Simulation summary

a collision-limit estimate on PBE0-D3(BJ) gives the gas-phase reaction Ir(allyl)(CO)2 → Ir(CO)2 + allyl (remark: not checked against measurements; spin-orbit coupling is treated only roughly) an upper-limit estimate of log10(k$_∞$ / s⁻¹) at T = 200 °C of -17.8, an upper-limit estimate of log10(k$_∞$ / s⁻¹) at T = 300 °C of -11.4 and an upper-limit estimate of log10(k$_∞$ / s⁻¹) at T = 400 °C of -6.9.

a collision-limit estimate on ωB97M(2)//PBE0-D3(BJ) predicts that the gas-phase reaction Cr(tfac)3 → Cr(tfac)2 + tfac (tfac: trifluoroacetylacetonato) (remark: not checked against measurements) has an upper-limit estimate of log10(k$_∞$ / s⁻¹) at T = 200 °C of -16.1, an upper-limit estimate of log10(k$_∞$ / s⁻¹) at T = 300 °C of -9.6 and an upper-limit estimate of log10(k$_∞$ / s⁻¹) at T = 400 °C of -4.9.

a collision-limit estimate on ωB97M(2)//PBE0-D3(BJ) gives the gas-phase reaction GaH2Cl → GaH2 + Cl (remark: not checked against measurements) an upper-limit estimate of log10(k$_∞$ / s⁻¹) at T = 200 °C of -32.8, an upper-limit estimate of log10(k$_∞$ / s⁻¹) at T = 300 °C of -24.2 and an upper-limit estimate of log10(k$_∞$ / s⁻¹) at T = 400 °C of -18.2.

a collision-limit estimate on ωB97M-V//PBE0-D3(BJ) predicts that the gas-phase reaction TiCp(NMe2)3 → Ti(NMe2)3 + Cp (remark: not checked against measurements; unsure, as CCSD(T) disagrees) has an upper-limit estimate of log10(k$_∞$ / s⁻¹) at T = 200 °C of -14.8, an upper-limit estimate of log10(k$_∞$ / s⁻¹) at T = 300 °C of -8.6 and an upper-limit estimate of log10(k$_∞$ / s⁻¹) at T = 400 °C of -4.3.

a collision-limit estimate on PBE0-D3(BJ) gives the gas-phase reaction TaCl4(NMe2) → TaCl3(NMe2) + Cl (remark: not checked against measurements) an upper-limit estimate of log10(k$_∞$ / s⁻¹) at T = 200 °C of -23.1, an upper-limit estimate of log10(k$_∞$ / s⁻¹) at T = 300 °C of -16.2 and an upper-limit estimate of log10(k$_∞$ / s⁻¹) at T = 400 °C of -11.3.

a collision-limit estimate on CCSD(T)//PBE0-D3(BJ) gives the gas-phase reaction Pb(OiPr)2 → Pb(OiPr) + OiPr (remark: not checked against measurements) an upper-limit estimate of log10(k$_∞$ / s⁻¹) at T = 200 °C of -12.3, an upper-limit estimate of log10(k$_∞$ / s⁻¹) at T = 300 °C of -6.7 and an upper-limit estimate of log10(k$_∞$ / s⁻¹) at T = 400 °C of -2.8.

a collision-limit estimate on ωB97M(2)//PBE0-D3(BJ) gives the gas-phase reaction SF4 → SF3 + F (remark: not checked against measurements) an upper-limit estimate of log10(k$_∞$ / s⁻¹) at T = 200 °C of -24.9, an upper-limit estimate of log10(k$_∞$ / s⁻¹) at T = 300 °C of -17.3 and an upper-limit estimate of log10(k$_∞$ / s⁻¹) at T = 400 °C of -12.1.

a collision-limit estimate on ωB97M-V//PBE0-D3(BJ) predicts that the gas-phase reaction La(OtBu)3 → La(OtBu)2 + OtBu (remark: not checked against measurements) has an upper-limit estimate of log10(k$_∞$ / s⁻¹) at T = 200 °C of -31.1, an upper-limit estimate of log10(k$_∞$ / s⁻¹) at T = 300 °C of -22.2 and an upper-limit estimate of log10(k$_∞$ / s⁻¹) at T = 400 °C of -15.9.

a collision-limit estimate on ωB97M(2)//PBE0-D3(BJ) gives the gas-phase reaction SiH3(NsBu2) → SiH2(NsBu2) + H (remark: not checked against measurements) an upper-limit estimate of log10(k$_∞$ / s⁻¹) at T = 200 °C of -24.5, an upper-limit estimate of log10(k$_∞$ / s⁻¹) at T = 300 °C of -17.3 and an upper-limit estimate of log10(k$_∞$ / s⁻¹) at T = 400 °C of -12.2.

a collision-limit estimate on ωB97M(2)//PBE0-D3(BJ) predicts that the gas-phase reaction HfF → Hf + F (remark: not checked against measurements; spin-orbit coupling is treated only roughly) has an upper-limit estimate of log10(k$_∞$ / s⁻¹) at T = 200 °C of -56.6, an upper-limit estimate of log10(k$_∞$ / s⁻¹) at T = 300 °C of -44.0 and an upper-limit estimate of log10(k$_∞$ / s⁻¹) at T = 400 °C of -35.2.

a collision-limit estimate on CCSD(T)//PBE0-D3(BJ) predicts that the gas-phase reaction Si(vinyl)(OMe)3 → Si(OMe)3 + vinyl (remark: not checked against measurements) has an upper-limit estimate of log10(k$_∞$ / s⁻¹) at T = 200 °C of -28.9, an upper-limit estimate of log10(k$_∞$ / s⁻¹) at T = 300 °C of -20.5 and an upper-limit estimate of log10(k$_∞$ / s⁻¹) at T = 400 °C of -14.6.

a collision-limit estimate on PBE0-D3(BJ) gives the gas-phase reaction La(OAc)3 → La(OAc)2 + OAc (remark: not checked against measurements; the functionals disagree widely) an upper-limit estimate of log10(k$_∞$ / s⁻¹) at T = 200 °C of -42.4, an upper-limit estimate of log10(k$_∞$ / s⁻¹) at T = 300 °C of -31.6 and an upper-limit estimate of log10(k$_∞$ / s⁻¹) at T = 400 °C of -24.1.

a collision-limit estimate on r2SCAN-D4//PBE0-D3(BJ) gives the gas-phase reaction Nb(NtBu)(NH2)3 → Nb(NtBu)(NH2)2 + NH2 (remark: not checked against measurements) an upper-limit estimate of log10(k$_∞$ / s⁻¹) at T = 200 °C of -23.0, an upper-limit estimate of log10(k$_∞$ / s⁻¹) at T = 300 °C of -15.8 and an upper-limit estimate of log10(k$_∞$ / s⁻¹) at T = 400 °C of -10.7.

a collision-limit estimate on CCSD(T)//PBE0-D3(BJ) gives the gas-phase reaction BCl2(acac) → BCl(acac) + Cl (acac: acetylacetonato) (remark: not checked against measurements) an upper-limit estimate of log10(k$_∞$ / s⁻¹) at T = 200 °C of -17.8, an upper-limit estimate of log10(k$_∞$ / s⁻¹) at T = 300 °C of -11.7 and an upper-limit estimate of log10(k$_∞$ / s⁻¹) at T = 400 °C of -7.4.

a collision-limit estimate on CCSD(T)//PBE0-D3(BJ) gives the gas-phase reaction AlCl2(iPr-amd) → AlCl2 + iPr-amd (iPr-amd: N,N'-diisopropylacetamidinato) (remark: not checked against measurements) an upper-limit estimate of log10(k$_∞$ / s⁻¹) at T = 200 °C of -38.0, an upper-limit estimate of log10(k$_∞$ / s⁻¹) at T = 300 °C of -27.8 and an upper-limit estimate of log10(k$_∞$ / s⁻¹) at T = 400 °C of -20.6.

a collision-limit estimate on CCSD(T)//PBE0-D3(BJ) gives the gas-phase reaction Bi(CF3)3 → Bi(CF3)2 + CF3 (remark: not checked against measurements) an upper-limit estimate of log10(k$_∞$ / s⁻¹) at T = 200 °C of -2.2, an upper-limit estimate of log10(k$_∞$ / s⁻¹) at T = 300 °C of 1.6 and an upper-limit estimate of log10(k$_∞$ / s⁻¹) at T = 400 °C of 4.3.

a collision-limit estimate on r2SCAN-D4//PBE0-D3(BJ) gives the gas-phase reaction La(Me-amd)3 → La(Me-amd)2 + Me-amd (Me-amd: N,N'-dimethylacetamidinato) (remark: not checked against measurements) an upper-limit estimate of log10(k$_∞$ / s⁻¹) at T = 200 °C of -27.4, an upper-limit estimate of log10(k$_∞$ / s⁻¹) at T = 300 °C of -19.3 and an upper-limit estimate of log10(k$_∞$ / s⁻¹) at T = 400 °C of -13.6.

a collision-limit estimate on ωB97M-V//PBE0-D3(BJ) gives the gas-phase reaction SiCl3(OAc) → SiCl3 + OAc (remark: not checked against measurements) an upper-limit estimate of log10(k$_∞$ / s⁻¹) at T = 200 °C of -34.7, an upper-limit estimate of log10(k$_∞$ / s⁻¹) at T = 300 °C of -25.2 and an upper-limit estimate of log10(k$_∞$ / s⁻¹) at T = 400 °C of -18.5.

a collision-limit estimate on CCSD(T)//PBE0-D3(BJ) predicts that the gas-phase reaction BMeCl2 → BCl2 + Me (remark: not checked against measurements) has an upper-limit estimate of log10(k$_∞$ / s⁻¹) at T = 200 °C of -30.0, an upper-limit estimate of log10(k$_∞$ / s⁻¹) at T = 300 °C of -21.6 and an upper-limit estimate of log10(k$_∞$ / s⁻¹) at T = 400 °C of -15.6.

a collision-limit estimate on PBE0-D3(BJ) predicts that the gas-phase reaction NbF4(OiPr) → NbF4 + OiPr (remark: not checked against measurements) has an upper-limit estimate of log10(k$_∞$ / s⁻¹) at T = 200 °C of -22.8, an upper-limit estimate of log10(k$_∞$ / s⁻¹) at T = 300 °C of -15.4 and an upper-limit estimate of log10(k$_∞$ / s⁻¹) at T = 400 °C of -10.3.

a collision-limit estimate on CCSD(T)//PBE0-D3(BJ) gives the gas-phase reaction BH2I → BHI + H (remark: not checked against measurements) an upper-limit estimate of log10(k$_∞$ / s⁻¹) at T = 200 °C of -30.7, an upper-limit estimate of log10(k$_∞$ / s⁻¹) at T = 300 °C of -22.4 and an upper-limit estimate of log10(k$_∞$ / s⁻¹) at T = 400 °C of -16.5.

a collision-limit estimate on CCSD(T)//PBE0-D3(BJ) gives the gas-phase reaction SnBr3 → SnBr2 + Br (remark: not checked against measurements) an upper-limit estimate of log10(k$_∞$ / s⁻¹) at T = 200 °C of 2.1, an upper-limit estimate of log10(k$_∞$ / s⁻¹) at T = 300 °C of 4.6 and an upper-limit estimate of log10(k$_∞$ / s⁻¹) at T = 400 °C of 6.4.

a collision-limit estimate on ωB97M-V//PBE0-D3(BJ) predicts that the gas-phase reaction PF2 → PF + F (remark: not checked against measurements) has an upper-limit estimate of log10(k$_∞$ / s⁻¹) at T = 200 °C of -39.4, an upper-limit estimate of log10(k$_∞$ / s⁻¹) at T = 300 °C of -29.7 and an upper-limit estimate of log10(k$_∞$ / s⁻¹) at T = 400 °C of -22.9.

a collision-limit estimate on ωB97M(2)//PBE0-D3(BJ) predicts that the gas-phase reaction Sn(NMe2)2(OiPr)2 → Sn(NMe2)2(OiPr) + OiPr (remark: not checked against measurements) has an upper-limit estimate of log10(k$_∞$ / s⁻¹) at T = 200 °C of -15.6, an upper-limit estimate of log10(k$_∞$ / s⁻¹) at T = 300 °C of -9.3 and an upper-limit estimate of log10(k$_∞$ / s⁻¹) at T = 400 °C of -4.8.

a collision-limit estimate on PBE0-D3(BJ) gives the gas-phase reaction [BeF2]2 → 2 BeF2 (remark: not checked against measurements) an upper-limit estimate of log10(k$_∞$ / s⁻¹) at T = 200 °C of 0.5, an upper-limit estimate of log10(k$_∞$ / s⁻¹) at T = 300 °C of 3.3 and an upper-limit estimate of log10(k$_∞$ / s⁻¹) at T = 400 °C of 5.3.

a collision-limit estimate on r2SCAN-D4//PBE0-D3(BJ) predicts that the gas-phase reaction ZnCl(NH2) → Zn(NH2) + Cl (remark: not checked against measurements) has an upper-limit estimate of log10(k$_∞$ / s⁻¹) at T = 200 °C of -32.4, an upper-limit estimate of log10(k$_∞$ / s⁻¹) at T = 300 °C of -23.9 and an upper-limit estimate of log10(k$_∞$ / s⁻¹) at T = 400 °C of -17.9.

a collision-limit estimate on ωB97M(2)//PBE0-D3(BJ) gives the gas-phase reaction LaCl2(NHMe) → LaCl2 + NHMe (remark: not checked against measurements) an upper-limit estimate of log10(k$_∞$ / s⁻¹) at T = 200 °C of -24.4, an upper-limit estimate of log10(k$_∞$ / s⁻¹) at T = 300 °C of -16.9 and an upper-limit estimate of log10(k$_∞$ / s⁻¹) at T = 400 °C of -11.7.

a collision-limit estimate on PBE0-D3(BJ) predicts that the gas-phase reaction Zr(OMe)4(thf) → Zr(OMe)4 + THF (thf: tetrahydrofuran) (remark: not checked against measurements; at the collision or kT/h limit) has an upper-limit estimate of log10(k$_∞$ / s⁻¹) at T = 200 °C of 13.0.

a collision-limit estimate on ωB97M-V//PBE0-D3(BJ) gives the gas-phase reaction GaH2I → GaH2 + I (remark: not checked against measurements) an upper-limit estimate of log10(k$_∞$ / s⁻¹) at T = 200 °C of -17.7, an upper-limit estimate of log10(k$_∞$ / s⁻¹) at T = 300 °C of -11.8 and an upper-limit estimate of log10(k$_∞$ / s⁻¹) at T = 400 °C of -7.7.

a collision-limit estimate on CCSD(T)//PBE0-D3(BJ) predicts that the gas-phase reaction LaCl3(OH2) → LaCl3 + H2O (remark: not checked against measurements) has an upper-limit estimate of log10(k$_∞$ / s⁻¹) at T = 200 °C of 6.1, an upper-limit estimate of log10(k$_∞$ / s⁻¹) at T = 300 °C of 8.0 and an upper-limit estimate of log10(k$_∞$ / s⁻¹) at T = 400 °C of 9.2.

a collision-limit estimate on ωB97M-V//PBE0-D3(BJ) predicts that the gas-phase reaction HfCl3(NEtMe) → HfCl3 + NEtMe (remark: not checked against measurements) has an upper-limit estimate of log10(k$_∞$ / s⁻¹) at T = 200 °C of -24.8, an upper-limit estimate of log10(k$_∞$ / s⁻¹) at T = 300 °C of -17.1 and an upper-limit estimate of log10(k$_∞$ / s⁻¹) at T = 400 °C of -11.8.

a collision-limit estimate on PBE0-D3(BJ) predicts that the gas-phase reaction Fe(C6H6)(cod) → Fe(cod) + C6H6 (cod: 1,5-cyclooctadiene) (remark: not checked against measurements; a ground state's spin is unsure) has an upper-limit estimate of log10(k$_∞$ / s⁻¹) at T = 200 °C of 4.4, an upper-limit estimate of log10(k$_∞$ / s⁻¹) at T = 300 °C of 7.2 and an upper-limit estimate of log10(k$_∞$ / s⁻¹) at T = 400 °C of 9.1.